Calculations on N-Nb2O5 [C2/m] ((001) in-plane biaxial strain of -3.6%, no out-of-plane cell relaxation) with PBEsol (remark: doubtful: the cell isn't fully relaxed) yield an energy relative to the unstrained structure of 44.56 meV per atom and an average in-plane stress (tensile positive) of -13.74 GPa.